{"compound": "HCl/a-HfO₂ (coverage 10.0 nm⁻², clean starting surface)", "system": "removal of one surface atom as H2O(g), cell area 1.20 nm²", "method": "r2SCAN+rVV10", "remark": "not checked against measurements; a rebuilt layer, which a real surface needn't reach; an upper bound; one patch of a glass that a learned potential made", "removal energy (at the easiest site found, with any ligands taken from the surface) [eV]": 1.25}
{"compound": "amorphous mixed oxide of indium, gallium and zinc in the atomic proportions 2:3:1", "system": "O atom (neighbours Ga at 1.83 Å (which has 4 O), Ga at 1.88 Å (4 O), In at 2.12 Å (5 O)), pristine, quenched model 7, 1 eV broadening, energies calibrated against the measured ZnO peak", "method": "LAK with a full core hole on r2SCAN geometries", "remark": "such values missed their lab check; a learned potential made the glass", "onset of the O K-edge absorption (where the cross-section reaches 0.25 Mb) [eV]": 532.70, "centroid of the O K-edge absorption (over 528 to 548 eV) [eV]": 538.59, "peak energy of the O K-edge absorption (1st of 2 peaks) [eV]": 534.3, "peak energy of the O K-edge absorption (2nd of 2 peaks) [eV]": 537.1}
{"compound": "reaction Ir(C2H4)2(Cp)* → Ir(C2H4)(Cp)* + C2H4* on Ir(211) precovered with 1.6 (Cp) per nm²", "system": "A = 1.82 nm²", "method": "optB88-vdW//rev-vdW-DF2", "remark": "the same calculation in rev-vdW-DF2 missed its lab check on clean surfaces' barriers; an adsorbate's ring lies on the surface, and has nearly left its metal", "activation barrier from the adsorbed reactant [eV]": 0.56}
{"compound": "pristine (100) facet of Cu", "system": "ordered monolayer of the sulfonic acid C4H10O3S (R-SO3H → RSO3* + ½ H2, R = butyl)", "method": "optB88-vdW on rev-vdW-DF2 geometries", "remark": "this kind of calculation missed its lab check", "packing density with the lowest energy per molecule (out of 3.94, 4.51 and 5.26) [molecules/nm²]": 4.51}